DFT results

Task: estimate the r2SCAN meta-GGA result for OsCa2Na3O6 (#12).
Answer: bulk modulus 84 GPa